{"formula": "CH3CHNHCH3 on Ru(0001)", "xc": "rev-vdW-DF2", "remark": "this method missed its lab check", "formation energy (against CH4(g), NH3(g) and H2(g)) [eV]": 1.28}
{"formula": "TiCp adsorbed on Si-terminated C54-TiSi2(111)", "xc": "RPBE//rev-vdW-DF2", "remark": "the same calculation in rev-vdW-DF2 missed its lab check", "formation energy (against Ti(s), CH4(g) and H2(g)) [eV]": 4.35}